Simulation summary

Cs2CuNbSe4 (space group Fddd, orthorhombic) was studied in r2SCAN+rVV10, where its mean on site force constant (Cs) equals 27 N/m, its mean on site force constant (Cu) equals 78 N/m, its mean on site force constant (Nb) equals 359 N/m and its mean on site force constant (Se) equals 119 N/m.